DFT results

DFT (r2SCAN) run on HfNbSn(100) slab (space group I4/mmm), thickness t = 6.0 Å finished: work function φ = 4.3 eV
DFT (r2SCAN) run on Pd₂In(001) slab (space group Pnma), thickness t = 16.5 Å finished: surface energy γ = 1.3 J m⁻²
DFT (PBEsol) run on YMnPt₆ (space group P4/mmm), Cu incorporated on the Pt sublattice (next to 4 Mn and 8 Pt), site fraction 1/24 (remark: doubtful) finished: net spin magnetisation per cell = 16.53 Bohr magnetons
hybrid DFT (HSE06) run on CeRu4P12 (space group Im-3), neutral P-on-Ru antisite, 34-atom cell (remark: doubtful: the moment doesn't fit the electron count, so bands are partly filled on this k-mesh) finished: calculated largest energy gap near the Fermi level = 0.283 eV, calculated gap between the highest occupied and lowest unoccupied levels = 0.000 eV, net spin magnetisation per cell = 2.5 Bohr magnetons, maximum local spin moment = 1.007 Bohr magnetons; vs measured: undoped CeRu4P12 (filled skutterudite, Im-3): band gap 0.09 eV (resistivity)
DFT (r2SCAN) run on Mg₁₄YSn (space group P6̄m2), neutral vacant Mg site (next to 10 Mg and 2 Sn), 32-atom supercell, elemental reference states (remark: doubtful) finished: formation enthalpy = 0.8 eV
PBE0-1/3 run on Na₃NbS₂Se₂ (space group Fmm2), neutral Nb on the Na site (14-fold site), 32-atom host supercell (remark: doubtful) finished: calculated largest energy gap near the Fermi level = 2.092 eV
hybrid DFT (HSE06) run on SrAuBi (space group F-43m), (110) surface, 10.0 Å film (remark: doubtful) finished: calculated lowest direct bandgap = 0.291 eV
evGW0@r2SCAN run on barium hexafluorohafnate (space group Cmme) finished: calculated bandgap = 11.5 eV
hybrid DFT (HSE06) run on ordered Mg₀.₄Cd₀.₄Hg₀.₂Te (space group C2), neutral vacant Te site (next to 2 Cd and 2 Mg), 30-atom host supercell finished: calculated largest energy gap near the Fermi level = 1.972 eV, calculated gap between the highest occupied and lowest unoccupied levels = 1.972 eV
DFT (PBEsol) run on ZrRhCuIn, (110) film, about 9 Å thick finished: lattice parameter along the a axis = 4.531 Å, unit cell dimension b = 6.408 Å, mean nearest-neighbour (NN) spacing = 2.672 Å, distance between the outermost atomic planes = 7.039 Å
DFT (PBEsol) run on ScHfZr₂Ti₄ (space group Amm2) finished: formation energy from the elements = 0.0 eV atom⁻¹
DFT (r2SCAN) run on Sr₄IrRuO₈ (space group Cmmm) finished: formation energy from the elements = -2.3 eV atom⁻¹
PET-OMat-S (machine-learned potential) run on Fe₅CoRh₂ (space group I4/mmm) finished: average volume per atom = 13 A^3/atom
GW (G0W0 from r2SCAN) run on YRhH₆ (space group R3̄m) finished: calculated largest energy gap near the Fermi level = 2.568 eV, calculated gap between the highest occupied and lowest unoccupied levels = 2.568 eV
DFT (r2SCAN) run on RbKOsO₂F₄ (space group Cm) (remark: doubtful: two programs disagree under PBEsol) finished: average volume per atom = 16 A^3/atom
DFT (PBEsol) run on MnFeTi₃O₈ (space group Cm) (remark: not the ground state) finished: magnetic moment = 0.7 μB per atom
DFT (r2SCAN) run on Cs4Se2Te3S (space group P1) finished: conduction-band effective mass = 0.49 m0
DFT (r2SCAN) run on cadmium oxide(101̄0) slab (space group P6₃/m), thickness t = 4.9 Å finished: mean nearest-neighbour (NN) spacing = 2.060 Å, film thickness t from the outermost nuclear positions = 2.573 Å, shortest interatomic contact = 2.055 Å
rVV10 run on HfTe (space group P4/nmm), sheet, 1 layer finished: formation energy from the elements = -0.5 eV atom⁻¹
MACE-MPA-0 (machine-learned potential) run on Zr2Ru2IrRh3 (space group Fmmm) finished: average volume per atom = 16 A^3/atom
TASK run on Te₂Se (space group P6₃mc) (remark: doubtful) finished: hole eff. mass (directional harmonic avg.) = 0.312 m0
PET-OMat-S (machine-learned potential) run on CaLa₄N₄ (space group I4/m) finished: average volume per atom = 20 A^3/atom
r2SCAN+rVV10 run on Hf₃VCN₃ (space group Amm2), neutral vacant vanadium site, 32-atom host supercell finished: density of electronic states g(E) within roughly 0.4 eV on either side of the Fermi level = 0.213 states/eV per atom, spin polarisation near the Fermi level = 6.04 %, net spin magnetisation per cell = 4.782 Bohr magnetons, maximum local spin moment = 1.639 Bohr magnetons
r2SCAN+rVV10 run on Y8SnSb3Te4 (space group R-3m), Lu substituting for Y (next to 2 Sb, 1 Sn and 3 Te), 12.5% Lu finished: density of electronic states g(E) within roughly 0.4 eV on either side of the Fermi level = 0.337 states/eV per atom